Relaxed structures from a DFT study of Zn2SnO4 (P4122) with Zr on 12.5% of the Sn sites (1.5×10²¹ cm⁻³); periodic array of neutral dopants, at the undoped r2SCAN lattice

They can include metastable forms, forms that only their symmetry keeps from distorting, and reference structures, such as a clean host or a free molecule. Many lattices were held, and may come from another functional.

A doped cell (32 O, 7 Sn, 16 Zn and 1 Zr atoms), relaxed in r2SCAN on the undoped crystal's lattice:
56
Lattice="6.133 6.133 0 -6.133 6.133 0 0 6.133 8.6148" pbc="T T T"
Zn 0.001 1.397 0.003
O -1.543 6.146 0.035
Zr -3.07 7.472 0.001
Zn -0.005 7.531 -0.001
Sn 3.064 7.556 0.001
O -1.583 2.921 0.082
O 4.572 6.197 0.058
O -1.564 9.071 0.093
Zn 1.544 4.568 1.059
Zn 1.533 10.668 1.099
O -0.06 1.571 2.102
O -2.941 7.724 2.088
O -0.072 7.701 2.098
O 3.199 7.717 2.072
Sn -1.438 3.071 2.151
O -2.928 4.568 2.234
O -0.061 4.567 2.211
Zn -1.361 6.136 2.173
Sn -1.449 9.208 2.152
O -2.938 10.698 2.235
O -0.067 10.701 2.227
Zn -1.378 12.272 2.156
Zn -4.579 7.697 3.244
Zn 1.551 7.695 3.232
O -1.584 9.344 4.228
O 4.555 9.345 4.22
Zn -0.002 4.741 4.308
O -1.561 6.076 4.258
Sn -3.07 10.841 4.305
Sn 3.066 10.841 4.31
Zn -0.002 10.884 4.308
O -1.568 12.212 4.251
O 1.557 6.077 4.357
O -4.559 9.345 4.396
O 1.579 9.344 4.387
O 1.564 12.212 4.366
Zn -1.557 7.695 5.383
Zn -1.559 13.831 5.373
Zn 1.358 6.135 6.444
O -6.076 10.7 6.405
O -3.209 10.701 6.381
O 0.061 10.702 6.39
O 2.934 10.697 6.381
O 0.066 7.701 6.517
O 2.933 7.724 6.528
Sn 1.443 9.208 6.463
Zn 1.373 12.271 6.461
O 0.055 13.837 6.515
O 2.93 13.849 6.544
Sn 1.434 15.336 6.465
Zn -1.538 10.668 7.518
Zn 4.584 10.701 7.556
O 1.558 9.073 8.522
O 1.578 15.186 8.534
O -4.597 12.279 8.581
O 1.557 12.33 8.558
